We ran DFT (PBEsol) on Al$_3$Fe$_2$Ga (C2) and found that its θ$_D$^el is 558.8 K. We ran r2SCAN meta-GGA on Ba$_3$In$_2$O$_5$Se (P4/mmm) and found that its θ$_D$^el is 304.5 K. When EuI$_3$O$_9$ (P2$_1$/c) is calculated with r2SCAN meta-GGA, the θ$_D$^el is 277.4 K. When Ag$_2$Cu$_5$ (R$\bar{3}$m) is calculated with EAM (force field), the θ$_D$^el is 318.8 K. We ran r2SCAN meta-GGA on BeMgP$_4$Pb$_2$ (I$\bar{4}$) and found that its θ$_D$^el is 298.6 K. We ran SevenNet-0+D3(BJ) (machine-learned potential) on KO$_3$Ta (R$\bar{3}$) and found that its θ$_D$^el is 309.9 K. In the lab, KO3Ta (cubic perovskite, Pm-3m) shows a Debye temperature of 594 K (from elastic constants, low-temperature limit). We ran PET-MAD-S 1.6 (machine-learned potential) on rock salt PbTe (Fm$\bar{3}$m) and found that its θ$_D$^el is 160.9 K. As measured, it has a Debye temperature of 135.2 K (rocksalt, overall value, powder X-ray diffraction). We ran DFT (PBEsol) on Au$_4$Ni (I4/mmm) and found that its θ$_D$^el is 182.8 K. When Al$_2$CuRu (P4/mmm) is calculated with DFT (PBEsol), the θ$_D$^el is 509.3 K. We ran DFT (PBEsol) on V5Pt (C2/m) and found that its θ$_D$^el is 423.4 K. We ran DFT (PBEsol) on CMo (P$\bar{6}$m2) (cell parameters taken from VC) and found that its θ$_D$^el is 930.3 K. Measurements on unstrained CMo (phase not stated) find a Debye temperature of 620 K. We ran r2SCAN meta-GGA on Hf2Se3 (C2/m) (on the lattice of Hf2S3) and found that its θ$_D$^el is 309.5 K. When Mo$_5$Ni (Cmmm) is calculated with r2SCAN meta-GGA, the θ$_D$^el is 355.8 K. We ran MACE-MPA-0 (machine-learned potential) on MnCu2Sn (I4/mmm) (remark: not the ground state) and found that its θ$_D$^el is 288.2 K. We ran HSE06 hybrid DFT on AlO (Imm2) and found that its θ$_D$^el is 604.5 K. When AlCuZr$_2$ (P4/mmm) is calculated with SOGGA, the θ$_D$^el is 373.8 K. We ran DFT (PBEsol) on HfIrNi (Cmcm) and found that its θ$_D$^el is 293.4 K. We ran HSEsol+SOC on Ti2Au2AlIn (P-4m2) and found that its θ$_D$^el is 321.9 K. When K$_2$O$_4$Te (I4/mmm) (cell parameters taken from Rb$_2$TeO$_4$) is calculated with r2SCAN meta-GGA, the θ$_D$^el is 354.7 K. We ran r2SCAN meta-GGA on C$_4$MoSiTi$_2$ (C2/m) and found that its θ$_D$^el is 888.1 K. We ran r2SCAN meta-GGA on Fr$_4$P$_2$Zn (R$\bar{3}$m) and found that its θ$_D$^el is 101.6 K. When As$_3$GaIn$_4$N$_2$ (Cm) is calculated with PET-OMAD-S (machine-learned potential), the θ$_D$^el is 264.2 K. When Ti3MoIn2 (Cmmm) is calculated with r2SCAN meta-GGA, the θ$_D$^el is 366.1 K. We ran r2SCAN meta-GGA on AlRuTa (Pmma) and found that its θ$_D$^el is 360.0 K.